First-principles data

| crystal | space group | system | theory | remark | conduction band minimum below the vacuum level [eV] |
|---|---|---|---|---|---|
| Sr4SbTe2Cl | I4/mmm, no. 139 | (100) face, 16.3 Å slab | HSE06 hybrid DFT | - | 2.2 |
| Ag2CrGaF8 | Cmmm | (010) surface, 7.6 Å film | HISS | - | 3.7 |
| MnTl2SiSe4 | I-42m, no. 121 | (100) face, 7.9 Å slab | HISS | not the ground state | 4.9 |
| Cs5HF4 | I4/m, no. 87 | (110) face, 6.7 Å slab | DFT (PBEsol) | - | 0.7 |